compound, symmetry, system, theory, remark, result
CoPdCuSn, P3m1, -, DFT (r2SCAN), -, mean density of states in a window of roughly ±0.4 eV centred on E_F 0.951 states/eV per atom
Sr5Cu3, Fmmm, -, vdW-DF, -, mean density of states in a window of roughly ±0.4 eV centred on E_F 0.679 states/eV per atom
Au2In, Cmc21, -, hybrid DFT (HSE06), -, mean density of states in a window of roughly ±0.4 eV centred on E_F 0.242 states/eV per atom
CaPd3Si2, Imm2, "Hf_Ca defect (site 2 of 2), on 1 of 6 sublattice sites", TM, -, mean density of states in a window of roughly ±0.4 eV centred on E_F 0.426 states/eV per atom
Sr2PtAuN, P4/mmm, "neutral V_Sr defect, 30-atom supercell", DFT (r2SCAN), -, mean density of states in a window of roughly ±0.4 eV centred on E_F 0.401 states/eV per atom
L12 Pt3Sn, Pm-3m, "Au substituting for Pt, 3.7% Au", DFT (r2SCAN), -, mean density of states in a window of roughly ±0.4 eV centred on E_F 0.278 states/eV per atom
SrPt2ZnIn, I-4m2, "neutral V_Pt defect, 25-atom supercell", hybrid DFT (HSE06), -, mean density of states in a window of roughly ±0.4 eV centred on E_F 0.370 states/eV per atom
MoWCo3Pt4, Cm, -, DFT (r2SCAN), -, mean density of states in a window of roughly ±0.4 eV centred on E_F 0.646 states/eV per atom; spin polarisation in the vicinity of the Fermi level -45.00 %; maximum atom-resolved spin moment 1.811 μ_B
ScVFe4, F-43m, "neutral C interstitial, 24-atom cell", DFT-PBEsol, doubtful, mean density of states in a window of roughly ±0.4 eV centred on E_F 1.111 states/eV per atom; spin polarisation in the vicinity of the Fermi level -11.72 %; net spin magnetisation per cell 17.62 μ_B; maximum atom-resolved spin moment 1.692 μ_B
MgLa2Pt3Zn4, C222, "Al substituting for Zn (site 1 of 3), 1 in 12", optPBE-vdW, -, mean density of states in a window of roughly ±0.4 eV centred on E_F 0.557 states/eV per atom
ordered Sr0.7Ca0.3, C2/m, -, DFT-PBEsol, -, mean density of states in a window of roughly ±0.4 eV centred on E_F 1.344 states/eV per atom; arithmetic mean of the Voigt and Reuss shear moduli 6.24 GPa; Young's modulus E in the Hill approximation 16.24 GPa; ν_H 0.302
CaPd2Sn, P63/mmc, "neutral Ca_i defect, 32-atom supercell", DFT (r2SCAN), -, mean density of states in a window of roughly ±0.4 eV centred on E_F 0.434 states/eV per atom